Simulation summary

[a mean-field microkinetic model on optB88-vdW//rev-vdW-DF2 (worse than guessing on published processes)] thermal ALD of CoSi on Co/Si-terminated CoSi(100) from Co(iPr-amd)2, then SiH3CH3, doses: 10 Pa for 2 s then 100 Pa for 10 s, with 5 s purges, iPr-amd: N,N'-diisopropylacetamidinate (remark: this model missed its lab check; growth from the precursor alone may be false; the precursor already loosens a ligand as it lands; the model has no sink for the precursor's carbon, so any that stays limits growth; unlimited, CVD-like growth from an endless supply of gas, off the film's composition, with solid Si3N4 favoured): net Co GPC at 400 °C = 31 atoms/nm², net Si GPC at 400 °C = 63 atoms/nm²